Computed values

Q: What does HSE06 hybrid DFT give for substitutional Al at a Si dangling-bond site back-bonded to three N atoms near the SiO2/Si3N4 interface (2.0 Å into the amorphous Si3N4 from interface 1) (remark: one site in one model; shallow levels aren't counted; includes a wider rearrangement of the stack)?
A: The stable defect charge at E_F − E_V = 0, with E_V that of a-Si3N4 is 2 e and the stable defect charge for the Fermi level at the bottom of the conduction band of amorphous Si3N4 is -3 e.